Simulation summary

According to PBEsol, Al2AsSb (space group Cm) has a lattice parameter a of 5.939 Å, a cell length b of 5.292 Å, a length of lattice vector c of 5.880 Å, a volumetric mass density of 5.104 g/cm3, an average nearest-neighbor distance ⟨d_NN⟩ of 2.619 Å and a lattice angle β of the conventional cell of 118.1 deg.

At the LDA level, MgZn (space group P-6m2, no. 187) (-0.75% biaxial strain in the (0001) plane) shows a lowest zone-center optical phonon frequency (negative if imaginary) of 142.7 1/cm.